We ran HSE06 on r²SCAN geometries on a Zn atom (neighbours O at 1.98, 2.03, 2.07, 2.16 and 2.45 Å; nearest metal Ga at 2.91 Å; 2.51 Å from the defect) at interstitial H (charge +1; as a hydroxyl; nearest metals In at 2.5 Å, Zn at 2.5 Å, Zn at 2.7 Å, Zn at 2.7 Å and In at 2.7 Å) in amorphous InGaZnO4 (cooled at 270 K/ps) (remark: such values missed their lab check; a learned potential made the glass) and found that its QCC C_Q for Zn-67 is -16.6 MHz and its asymmetry parameter η of the electric field gradient tensor is 0.29. We ran HSE06-D3(BJ) on r²SCAN+rVV10 geometries on a bilayer of WSSe (S-W-Se from the bottom) on WSe2 midway between AbA BaB and AbA CbC stacking (sites lettered from the bottom, anions in capitals, strained to a common lattice) (remark: not checked against measurements; sensitive to the layer spacing, which this method didn't relax) and found that its E − E(AbA BaB) is 36.49 meV per unit cell. When gaseous SOF3 (name: trifluorooxosulfur) is calculated with CCSD(T)//ωB97X-D3(BJ) (remark: not checked against measurements), the vertical IP is 11.50 eV, the adiabatic IP is 8.53 eV, the vertical first electron affinity is 2.74 eV and the vertical detachment energy of the anion is 5.41 eV. We ran HSE06 on r²SCAN+rVV10 geometries on Ruddlesden-Popper Sr5Ti4O13 ((001) film clamped to the lattice of SrRuO3, space group Ccc2) (remark: not checked against measurements; its symmetry isn't settled) and found that its theoretical electronic band gap is 3.4 eV. We ran harmonic transition-state theory on rev-vdW-DF2 on the dissociation of Mo(N(CH3)2)4* into Mo(CH3NCH2)(N(CH3)2)3* and H* on Mo(110) with 4.6 preadsorbed O atoms per nm² (supercell area of 1.75 nm²) (remark: this method missed its lab check on clean surfaces' barriers; may be too fast, as any rise to the separated fragments isn't counted) and found that its log10(k1/s⁻¹), forward step, T = 200 °C is 9.1, its log10(k1/s⁻¹), forward step, T = 300 °C is 9.8, its log10(k1/s⁻¹), forward step, T = 400 °C is 10.2 and its common logarithm of the reaction probability per surface collision from the gas phase at 300 °C, layer blocking not included is 0.0. We ran ωB97M-V/C-PCM//B3LYP-D4 on aqueous-phase oxidation of the Ge-H bond in the GeH(GeH3)2-H cluster model of Ge by the HO2⁻ anion (no further explicit waters, etchant at 1 mol/L, one-step oxidation) (remark: this method missed its lab check; with so few waters the separated reactants lie too high, so the etchant seems too reactive) and found that its ΔGRC relative to isolated reactants (T = 25 °C) is 29.0 kJ mol⁻¹ and its G_rel of the product complex (25 °C, reference: infinitely separated reactants) is -351.5 kJ mol⁻¹. When the aqueous cleavage of the Si-Si bond of Si(SiH3)(PH2)(OH)-SiH3 (a cluster model of silicon with phosphorus) by OH⁻ (1 M etchant, 3 more waters treated explicitly, associative channel) is calculated with ωB97M-V/SMD//B3LYP-D4 (remark: this method missed its lab check), the G_rel of the product complex (25 °C, reference: infinitely separated reactants) is -107.3 kJ mol⁻¹. We ran DFT (LDA) on layer-doped Pca21 ZrO2 (Y cation fraction 6.25%, adjacent cation planes parallel to the ab plane filled in succession, charge compensated by vacancies on 1.56% of the O sublattice) (σ = 0, Zr30Y2O63 supercell) and found that its unit-cell parameter a is 5.199 Å, its lattice constant b is 5.040 Å and its unit-cell dimension along the c axis is 5.066 Å. When a Zn atom (bonded to 4 O; 3.27 Å from the defect) at interstitial H (charge +1; as a hydroxyl; nearest metals Zn at 2.5 Å, Zn at 2.5 Å, Zn at 2.7 Å, Zn at 2.9 Å and Zn at 3.2 Å) in non-crystalline Ga-Zn oxide of metal composition Ga:Zn = 1:2 is calculated with LAK on r²SCAN geometries (remark: such values missed their lab check; a learned potential made the glass; includes a lasting rearrangement of the glass), the QCC C_Q for Zn-67 is -32.5 MHz. We ran HSE06 on r²SCAN geometries on an O atom (bonded to 2 Ga and 1 Zn; 2.87 Å from the defect) at an O vacancy (charge 0; the missing O was bonded to 2 Ga and 1 Zn; nearest metals Ga at 1.5 Å, Ga at 1.8 Å, Zn at 2.7 Å, Ga at 3.4 Å and Zn at 3.5 Å) in amorphous phase of In-Ga-Zn-O with 1:3:2 cation stoichiometry (remark: such values missed their lab check; a learned potential made the glass; the sign means little, as η is near 1) and found that its NQCC C_Q for ¹⁷O is 3.88 MHz. When SiH* dissociation to H* and Si* on the W(110) surface is calculated with rev-vdW-DF2 (remark: not checked against measurements), the reaction energy for separately adsorbed reactants and products is -0.34 eV. We ran DFT-PBEsol on Gd- and F-doped o-Hf0.5Zr0.5O2 (Pca2₁), Gd on 3.12% of cation sites and F on 1.56% of anion sites (σ = 0, single SQS configuration, Zr16Hf15GdO63F) and found that its average clamped static dielectric constant is 24.2, its static dielectric constant for E ∥ a (long axis), clamped cell is 21.2, its ε22^S (static) is 26.5 and its static dielectric constant parallel to the polarization axis c at constant strain is 24.9. When the aqueous equilibrium [Ca(H2O)9]²⁺ + F⁻ ⇌ [CaF(H2O)7]⁺ + 2 H2O is calculated with ωB97M-V/C-PCM//B3LYP-D4 with no outer waters (remark: the same calculation in ωB97M-V/SMD missed its lab check), the log10 of the stability constant at 25 °C is 14.9. We ran RPBE//r²SCAN+rVV10 on the ligand transfer F* + SiHCl(CH3)2 → Cl* + SiHF(CH3)2, which hands Cl to the added Hf atom (originally bonded to 6 F) on HfF4(100) plus one HfF4 unit (1.52 nm² supercell) (remark: not checked against measurements) and found that its reactant adsorption energy before reaction (negative means binding) is 0.02 eV, its reaction energy from the separated reactants to the separated products is 0.00 eV, its energy of the adsorbed product state with respect to the separated reactants is -0.07 eV and its desorption energy of the product molecule is 0.07 eV. When the reaction O-H* + Hf(NMe2)4 → O-Hf(NMe2)3* + HNMe2 (Hf(NMe2)4 = tetrakis(dimethylamido)hafnium) at a full inhibitor layer of butyltrihydroxysilane (bound by Si(nBu)(OH)3 + H* → SiC4H11O2* + H2O; 2.8 per nm²), less one molecule per cell, on amorphous SiO2 with 4.1 OH per nm² (1.45 nm² cell, gas at 10 Pa) is calculated with transition-state theory on ωB97M-V//r²SCAN+rVV10 (remark: not checked against measurements; one patch of a glass that a learned potential made; the slab has a lower form; with estimated vibrations), the Ea for desorption of the gaseous product (Arrhenius, 250 °C) is 0.78 eV and the base-10 logarithm of the product desorption rate constant in s⁻¹ at 250 °C is 9.3. We ran r²SCAN+rVV10 on polar orthorhombic (Pca21) ZrO2 with Ca on 3.12% of the cation sites, compensating vacancies on 1.56% of the O sites and uncompensated vacancies on 3.12% of the O sites (stress-free, one quasi-random Zr31CaO61 cell) and found that its ECN of Ca is 5.9, its average bond length of Ca is 2.300 Å, its ECN of Zr is 6.4, its average bond length of Zr is 2.140 Å, its ECN of O is 3.4 and its average bond length of O is 2.142 Å. We ran detailed balance with unit sticking on optB88-vdW//rev-vdW-DF2 on CH3OH/RuAl(100) (Al-terminated) (remark: the same calculation in rev-vdW-DF2 missed its lab check on binding energies) and found that its log₁₀ of the desorption rate coefficient in s⁻¹ at 200 °C is 8.4, its log₁₀ of the desorption rate coefficient in s⁻¹ at 300 °C is 9.7 and its log₁₀ of the desorption rate coefficient in s⁻¹ at 400 °C is 10.6. When gaseous ZnMe(NCO)⁺ (doublet, cation of: (isocyanato)(methyl)zinc) is calculated with ωB97X-D3(BJ), the zero-point energy correction is 1.290 eV, the lowest harmonic frequency is 43 cm-1 and the highest harmonic vibrational frequency is 3189 cm-1. We ran RPBE on a single Mo adatom on Cu(100) with Zr in a quarter of its top layer (remark: the same calculation in r2SCAN+rVV10 missed its lab check on metal adatoms; the adatom is metastable, as it's lower once it enters or rearranges the surface; functionals disagree on its spin; the added element's arrangement is assumed) and found that its atomic adsorption energy with respect to the isolated atom (negative means binding) is -3.165 eV. We ran r²SCAN+rVV10 on HfO2 (polar orthorhombic Pca2₁) doped with Ba on 3.12% of the cation sublattice and charge-balanced by vacancies on 1.56% of O sites ((111) film, +1% biaxial strain, Hf31BaO63 SQS cell, homogeneous polarization switching with polar and spacer layers interchanged) (remark: this method missed its lab check; real films switch at far lower fields) and found that its intrinsic switching field from the maximum slope of the energy path, forward is 14.6 MV/cm and its backward-switching intrinsic Ec, from the steepest gradient of the energy–polarization path is 12.6 MV/cm. When AlN (wurtzite), Ca content 8.33% and Zr content 8.33% of cation sites ((0001) epitaxial film, +3% biaxial strain, alloy modeled by one Al40Ca4Zr4N48 SQS) is calculated with DFT-PBEsol (remark: the same calculation in r2SCAN+rVV10 missed its lab check), the electromechanical coupling coefficient k_t² is 24.3 %. We ran r²SCAN+rVV10 on one Sn atom on free-standing monolayer 1T-TiS2 with one S vacancy in the upper face (where it lands from above) (remark: the spin state depends on the k-mesh) and found that its Hirshfeld-partitioned spin magnetization on Sn is 0.09 μ_B and its N↑ − N↓ is 1.17 μ_B. When HCl adsorbed on Si-terminated TiSi2(111) (Strukturbericht C54) is calculated with r²SCAN+rVV10//rev-vdW-DF2 (remark: the same calculation in rev-vdW-DF2 missed its lab check), the adsorption energy ΔE_ads (exothermic negative) is -0.23 eV. When the reaction F* + MoOCl4 → Cl* + MoOFCl3 on amorphous Al2O3 with 7.2 F per nm² (1.11 nm² cell, gas at 10 Pa) is calculated with transition-state theory on HSE06-D3(BJ)//r²SCAN+rVV10 (remark: r2SCAN+rVV10 missed its lab check on sticking probabilities; a lower path may exist; one patch of a glass that a learned potential made; the slab has a lower form), the log10(k_rev/s⁻¹) at 250 °C is 11.1 and the log10 of the reaction probability per impingement at T = 250 °C is -3.1. When an adatom of Pd on free-standing monolayer 2H-WSe2 is calculated with DFT-HSE06 (remark: such sites, shapes and spins missed their lab check), the elevation of the palladium atom above the sheet's outer plane of atoms with charge 0 is 1.40 Å and the atomic charge of Pd by Bader partitioning, total charge 0 is 0.00 e. We ran harmonic transition-state theory on optB88-vdW//rev-vdW-DF2 on the reaction cyclo[CCHCHCHCH]* → CHCHCHCHC* on N/Ti-terminated TiN(100) (remark: the same calculation in rev-vdW-DF2 missed its lab check on barriers) and found that its log10(k1/s⁻¹), forward step, T = 200 °C is -7.0, its log10(k1/s⁻¹), forward step, T = 300 °C is -3.6, its log10(k1/s⁻¹), forward step, T = 400 °C is -1.2 and its log10 of the reverse rate coefficient in s⁻¹ at 300 °C is 9.7. When the gas-phase protolysis WH2Cp2 + CH3OH → WH(CH3O)Cp2 + H2 is calculated with transition-state theory with Eckart tunneling on PW6B95-D3(BJ)//ωB97X-D3(BJ) (remark: the same calculation in ωB97M-V missed its lab check on rates), the log₁₀[k∞(100 °C)/(cm³ molec⁻¹ s⁻¹)] is -44.6, the log₁₀[k∞(200 °C)/(cm³ molec⁻¹ s⁻¹)] is -38.3, the log₁₀[k∞(300 °C)/(cm³ molec⁻¹ s⁻¹)] is -34.0 and the log₁₀[k∞(400 °C)/(cm³ molec⁻¹ s⁻¹)] is -31.0. When a C atom (bonded to 2 O and C) of intact adsorbed acetic acid on bare Rh(111) (coverage 1.01 per nm²) is calculated with RPBE ΔSCF on r²SCAN+rVV10 geometries, the C 1s binding energy (referenced to the Fermi level, calibrated to one measured line) is 287.45 eV. When the reaction N-H* + SiMe2(nOct)(NMe2) → N-SiMe2(nOct)* + HNMe2 (SiMe2(nOct)(NMe2) = (dimethylamino)dimethyl(octyl)silane) on amorphous Si3N4 with 4.3 NH2 and 4.3 NH per nm² (2.33 nm² cell, gas at 10 Pa) is calculated with transition-state theory on optB88-vdW//r²SCAN+rVV10 (remark: r2SCAN+rVV10 missed its lab check on sticking probabilities; its edge-sharing tetrahedra may be unusually reactive; one patch of a glass that a learned potential made; the slab has a lower form), the Arrhenius activation energy for reaction from the adsorbed state (250 °C) is 1.45 eV, the log10 of the first-order rate constant for reaction of the adsorbed species, in s⁻¹, at 250 °C is -2.7, the log10(k_rev/s⁻¹) at 250 °C is -4.9 and the log10 of the reaction probability per impingement at T = 250 °C is -11.0. When Cd on In's site in zinc-blende InAs (F-43m) (with the pure elements as reservoirs) is calculated with rev-vdW-DF2 with HSE06 band edges (remark: not checked against measurements), the formation energy for EF in the middle of the band gap is 0.81 eV and the ground-state defect charge for EF − EV = Eg/2 is -1 e. We ran HSE06 on r²SCAN geometries on S-doped InAs (F-43m, 6.25% of As sites substituted, 1.1×10²¹ cm⁻³) (without spin-orbit coupling, r2SCAN+rVV10 cell size and shape kept as before doping, periodically spaced neutral dopants) (remark: this method missed its lab check; the sampled k-points may miss some valleys) and found that its increase in the optical gap ΔEg,opt (undoped host, equal electron density in jellium) is 1.578 eV, its optical effective mass of the undoped host with the same number of electrons added in a jellium background is 0.248 m_0 and its unscreened Drude plasma energy with the dopants replaced by jellium at the same free-electron density is 2.49 eV. We ran LC-ωPBE-D3(BJ)/SMD//B3LYP-D4 on the aqueous-phase oxidation of GeH2(SiH3)-SiH3 (a cluster representing SiGe) at the Ge-Si bond by the HO2⁻ ion (1 mol L⁻¹ etchant, stepwise oxidation mechanism, no extra explicit waters) (remark: this method missed its lab check; with so few waters the separated reactants lie too high, so the etchant seems too reactive) and found that its ΔGRC relative to isolated reactants (T = 25 °C) is 26.6 kJ mol⁻¹, its free energy of the Si–O bond-forming transition state TS1 relative to the isolated reactants at 25 °C is 31.7 kJ mol⁻¹, its ΔG (separated reactants → intermediate, bond uncleaved, T = 25 °C) is -7.2 kJ mol⁻¹, its Gibbs energy of the second transition state relative to the separated reactants (Ge-O forms, Ge-Si breaks and O-O breaks, 25 °C) is 36.7 kJ/mol and its G_rel of the product complex (25 °C, reference: infinitely separated reactants) is -419.9 kJ mol⁻¹.